First-principles data

Crystal & Symmetry & Case & Method & Remark & Substitution energy [eV] \\
\hline
hexagonal FeN$_{3}$Sr$_{3}$ & #176 & Y$_{Sr}$ center, substitution level 1/12 & DFT-HSE06 & doubtful: it includes the strain energy of another functional's geometry & -1.73 \\